Simulation summary

[HSE06] orthorhombic MoWRhCo (space group Pmmm), (2,2) superlattice: calculated energy band gap = 0.00 eV
[HSE06] tetragonal Y2TaNbO8 (space group I-4), (1,1) superlattice: calculated energy band gap = 5.50 eV
[HISS] cubic TaFe4Zn (space group F-43m): calculated energy band gap = 0.00 eV
[N12-SX] BSe, sheet, two layers, turned 180°, Se over B: calculated energy band gap = 3.28 eV
[PBEsol] SmAgPb (space group P63mc): calculated energy band gap = 0.00 eV
[HSEsol] monoclinic MgZnC3 (space group P2/c), (2,2) superlattice: calculated energy band gap = 1.58 eV
[HSE06+D3(BJ)] LuHBr2 (space group P63/mmc): calculated energy band gap = 4.66 eV
[r²SCAN] delafossite silver indium oxide (space group R-3m): calculated energy band gap = 0.70 eV [expt.: band gap = 1.92 eV (α, delafossite)]
[HSE06] trigonal Hg3ZnS2Te2 (space group P3m1): calculated energy band gap = 0.15 eV
[PBEsol] MgAlB4 (space group P6/mmm), 2 + 2 superlattice: calculated energy band gap = 0.00 eV [expt.: MgAlB4 (phase not stated): band gap = 0 eV (a metal, no gap)]
[HSE06+D3(BJ)] ZrTiSe4 (space group C2/m) (remark: doubtful: the gap is so narrow that the bands may be crossed or inverted): calculated energy band gap = 0.14 eV
[PBEsol] monoclinic K2BiSbS2Te2 (space group P21/m), (2,2) superlattice: calculated energy band gap = 0.85 eV
[HSE06] tetragonal PtRhIn4 (space group P4/mmm), (1,1) superlattice: calculated energy band gap = 0.00 eV
[HSE12s] WRu2In (space group Fm-3m): calculated energy band gap = 0.00 eV
[PBEsol+DMFT] hexagonal MnSe (manganese monoselenide) (space group P63/mmc) (remark: not the ground state): calculated energy band gap = 1.75 eV [expt.: MnSe (NaCl type, Fm-3m): band gap = 2.5 eV]
[MS-PBEl] tetragonal ZrTiIr4Cu2 (space group P4/mmm), (1,1) superlattice: calculated energy band gap = 0.00 eV
[r2SCAN+rVV10] Ti2Ta2GeSi (space group P4mm): calculated energy band gap = 0.00 eV
[HSE06] tetragonal Sc2HfTl (space group P4/mmm): calculated energy band gap = 0.00 eV
[SG4] orthorhombic Mo4Ir2PtAg (space group Pmm2): calculated energy band gap = 0.00 eV
[PBEsol] tetragonal ZrGaSn2 (space group I4/mmm): calculated energy band gap = 0.00 eV
[r²SCAN] tetragonal Nb2Co2In (space group P4/mbm): calculated energy band gap = 0.00 eV
[HSE06] trigonal Ir3PtNi2 (space group P3m1): calculated energy band gap = 0.00 eV
[HISS] tetragonal CaPd2GeSi (space group I4mm): calculated energy band gap = 0.00 eV
[r²SCAN] tetragonal EuFCl (space group P4/nmm): calculated energy band gap = 0.90 eV
[r2SCAN+D3(BJ)] HfBiTe, two-dimensional (2D) nanosheet, parallel bilayer, Te-on-Hf stacking: calculated energy band gap = 0.00 eV
[r²SCAN] orthorhombic TiCo2CuAlGa (space group Pmc21), (2,2) superlattice: calculated energy band gap = 0.00 eV
[WC] trigonal LuScCu2Si2 (space group P-3m1), (1,1) superlattice: calculated energy band gap = 0.00 eV
[MS2] HfPdNiZn (space group F-43m): calculated energy band gap = 0.00 eV
[PBEsol+DMFT] cubic Pd2Si (dipalladium silicide) (space group Fm-3m): calculated energy band gap = 0.00 eV [expt.: Pd2Si (P-62m): band gap = 0 eV (a metal, no gap)]
[M08-SO] tetragonal Be8CoIrAl2 (space group P-4m2), (2,2) superlattice: calculated energy band gap = 2.45 eV
[PBEsol] monoclinic MnCoFe6Pd2Ni2 (space group Pm), (2,2) superlattice (remark: doubtful): calculated energy band gap = 0.00 eV
[M06-2X] chalcopyrite zinc silicon diarsenide: calculated energy band gap = 3.77 eV [expt.: band gap = 1.7 eV (chalcopyrite, 300 K, direct)]